| Crystal | Symmetry | Case | Theory | Electronic DOS in a window of about ±0.4 eV centered on the Fermi energy [states/eV per atom] |
|---|---|---|---|---|
| PtPd$_9$Bi$_2$ | #123 | Bi$_{\mathrm{i}}$ (q = 0), cell size N$_{atoms}$ = 24 | DFT (r2SCAN) | 0.713 |